[RPBE] In diffusion along the Σ11 (113)[11̄0] symmetric tilt grain boundary in fcc Rh (remark: the same calculation in r2SCAN missed its lab check): migration energy of the substitutional indium–rhodium vacancy complex along [11̄0] = 1.38 eV, migration energy of the substitutional indium–rhodium vacancy complex along [332̄] = 2.02 eV